First-principles data

Cd3SeTe2(010) slab in Cc, #9, 20.2 Å thick film by r²SCAN -> surface energy 0.3 J/m2
CdGa4Bi4S(010) slab in R3m, #160, 8.9 Å thick film by r²SCAN+D4 -> surface energy 0.4 J/m2
KAgF3 in Pnma, (100) surface, 6.2 Å film by GGA-PBEsol -> surface energy 0.2 J/m2
InGa2Al3P6(100) slab in C2, #5, 11.7 Å thick film by HSE -> surface energy 0.9 J/m2